Calculated properties

[DFT (PBEsol)] InSnSb (#186), -1.2% uniaxial strain along [0001] (remark: doubtful): N(E) within ~0.2 eV of EF = 0.412 states/eV per atom
[DFT (PBEsol)] Ni5Sn (#65): N(E) within ~0.2 eV of EF = 1.393 states/eV per atom, spin polarization near EF = -10.28 %, VRH shear modulus G = 73.90 GPa, polycrystalline Young's modulus (Hill) = 197.6 GPa, maximum spin magnetic moment on a single atom = 0.063 μ_B, νH = 0.337
[hybrid DFT (HSE06)] Mg2ScZrAu2In2 (#115): N(E) within ~0.2 eV of EF = 0.286 states/eV per atom
[BLYP] TiNb5 (#12): N(E) within ~0.2 eV of EF = 1.655 states/eV per atom
[optB88-vdW] Ru2Ir (#187): N(E) within ~0.2 eV of EF = 0.866 states/eV per atom
[r²SCAN+rVV10+SOC] Sr3Ga2SnSi (#44), +1.5% shear strain between [001] and [100]: N(E) within ~0.2 eV of EF = 0.277 states/eV per atom, strain energy = 0.629 meV per atom, shear stress = 0.469 GPa
[DFT (PBEsol)] Ti3MoCu2 (P4/mmm): N(E) within ~0.2 eV of EF = 1.163 states/eV per atom, VRH shear modulus G = 44.91 GPa, polycrystalline Young's modulus (Hill) = 122.7 GPa, single-crystal elastic constant C11 = 213.2 GPa, single-crystal elastic constant C12 = 135.0 GPa, single-crystal elastic constant C13 = 126.0 GPa
[N12] Al3B2As4Sb (#160): N(E) within ~0.2 eV of EF = 0.104 states/eV per atom